Computed values

compound  space group  theory  strongest Raman line [cm-1]  strongest Raman line percent of area  strongest Raman line efficiency [×10⁻⁹ per cm per sr]  total Raman efficiency [×10⁻⁹ per cm per sr]  mean electronic permittivity
Y₃InO₆  Cmc2₁  DFT-r2SCAN  563  18  91  490  4.12
BaZnO₂  Pna2₁  DFT-r2SCAN  58  10  51  500  3.90
AuGaS₂  Cc  DFT-r2SCAN  204  48  2400  5000  6.87
ordered Mg₀.₅Zn₀.₅Se  P-4m2  r²SCAN+rVV10 and r²SCAN  74  73  58  78  5.22
YAgSe₂  P2₁2₁2₁  DFT-r2SCAN  157  16  440  2700  7.61
MgGa₂SnN₄  I-42m  DFT-r2SCAN  668  43  330  770  5.73
Al₂SnO(BO₃)₂  R32  DFT-r2SCAN  214  19  8.5  46  2.89
Ba₂BiTaO₆  C2/m  DFT-r2SCAN  183  29  100  350  5.14
ordered CdTe₀.₂₅Se₀.₇₅  P-43m  r²SCAN+rVV10 and r²SCAN  139  80  530  670  6.86
ordered Mg₀.₅Zn₀.₅O  Pna2₁  DFT-r2SCAN  429  19  7.2  39  3.38
HgZn₂S₃  Fdd2  DFT-r2SCAN  54  26  490  1900  6.40
α-PbO  -  r²SCAN+rVV10 and r²SCAN  152  71  1600  2300  6.03